DFT results

We ran r2SCAN meta-GGA on the SrZnPdF6(11-20) surface (P312) (F termination above F and F) and found that its vertical relaxation of surface fluorine (negative towards the centre of the slab) is -0.12 Å.
We ran r²SCAN+rVV10 on the V5Te8(001) surface (C2/m) (a half layer of V termination above Te) and found that its vertical relaxation of surface vanadium (negative towards the centre of the slab) is -1.88 Å.